According to DFT-r2SCAN, YbNiSi2 (ytterbium nickel silicide) [Cmcm, no. 63] has an average Yb Bader charge of 1.45 e, an average Ni Bader charge of -0.97 e and an average Si Bader charge of -0.24 e.

According to DFT-r2SCAN, RhPdGe (rhodium palladium germanide) [Pnma, no. 62] has a real part of the relative permittivity at 633 nm of 2.1 and an imaginary part of the dielectric constant at a wavelength of 633 nm of 21.

At the r²SCAN+rVV10 shifted to the HSE06 gap level, potassium tritelluride [Pnma, no. 62] shows a calculated absorption threshold measured from the band-gap energy of 0.54 eV, a direct-transition absorption onset at α = 10 × 10⁴ cm⁻¹ of 1.94 eV and an ideal PCE at 0.5 μm absorber thickness (direct transitions only) of 17.9 %.

According to r²SCAN+rVV10 shifted to the HSE06 gap, Cu2Al2Te3S [C2, no. 5] has a refractive index at 589 nm for light polarized along b of 3.01, a refractive index n for 589 nm light polarised at 16° to the c axis of 3.04 and a 589 nm refractive index along an indicatrix axis inclined at 42° to a of 3.06.

At the DFT-r2SCAN level, La2GaSi (lanthanum gallium silicide) [Amm2, no. 38] shows a worst-axis ρ0λ of 58.6 ×10⁻¹⁶ Ω m² and a spin polarization P of the electric current of 71 %.

At the DFT-r2SCAN level, Sc4BBi2 [I4/mmm, no. 139] shows an optical reflectivity R at 450 nm of 42 %, an optical reflectivity R at 550 nm of 39 %, an optical reflectivity R at 633 nm of 42 % and an optical reflectivity R at 650 nm of 43 %.

At the DFT-r2SCAN level, ScCuGe2 (scandium copper germanide) [Cmcm, no. 63] shows an absorptive part of the interband relative permittivity at 0.5 eV of 64, an absorptive part of the interband relative permittivity at 0.75 eV of 60, an absorptive part of the interband relative permittivity at 1 eV of 53, an absorptive part of the interband relative permittivity at 1.25 eV of 34, an absorptive part of the interband relative permittivity at 1.5 eV of 28 and an absorptive part of the interband relative permittivity at 2 eV of 23.

According to DFT-r2SCAN, intermetallic Co4Ga [I4/m, no. 87] has a compression modulus of 185 GPa.

At the DFT-r2SCAN level, Ba3Ga2SnGe [Imm2] shows an elastic stiffness C44 of 19.6 GPa, an elastic stiffness C55 of 16.2 GPa and an elastic stiffness C66 of 32.7 GPa.

At the DFT-r2SCAN level, YRhB4 (yttrium rhodium boride) [I4/mmm, no. 139] shows a nearest-neighbour B–B distance of 1.69 Å, a nearest-neighbour bond length d(Rh–B) of 2.19 Å and a nearest-neighbour bond length d(Y–B) of 2.86 Å.

At the r²SCAN shifted to the HSE06 gap level, Li3Tl3PtO8 [R-3m] shows a no(589 nm) of 2.65 and a c-axis refractive index at 589 nm of 2.28.

According to DFT-r2SCAN, IrAs3 [Im-3] has a me* (DOS) of 1.7 m_0, a conduction band effective density of states Nc at 300 K of 5.7e+19 per cm³, an energy separation to the next conduction band of 0.00 eV, a hole effective mass mh* of 0.069 m_0, a valence-band density-of-states effective mass of 0.059 m_0 and a Nv at 300 K of 3.6e+17 per cm³.

At the DFT-r2SCAN level, intermetallic La2YRh4Ga3 [P-4m2, no. 115] shows a nearest-neighbour bond length d(Rh–Ga) of 2.48 Å, a nearest-neighbour bond length d(Y–Rh) of 2.73 Å and a nearest-neighbour bond length d(La–Rh) of 3.25 Å.

According to DFT-r2SCAN, intermetallic Ni5RhPt6 [Immm, no. 71] has a calculated electronic band gap Eg with SOC included of 0.00 eV.

According to r²SCAN+U, Ce2Th3O9 [I-4m2] has an electron eff. mass (ab plane) of 1.1 m_0 and an electron effective mass along c of 41 m_0.

At the r²SCAN+rVV10 level, AuGeTe2 [Pmm2] shows an elastic stiffness C11 of 120 GPa, an elastic stiffness C12 of 22.0 GPa, an elastic stiffness C13 of 66.1 GPa, an elastic stiffness C22 of 175 GPa, an elastic stiffness C23 of 20.3 GPa and an elastic stiffness C33 of 100 GPa.